When Mo1 Se4 Ta1 [P$\bar{3}$m1] (-1.5% equibiaxial strain in (0001)) is calculated with PBE, the density of states N(E) averaged over approximately E$_{F}$ ± 0.4 eV is 0.360 states/eV per atom.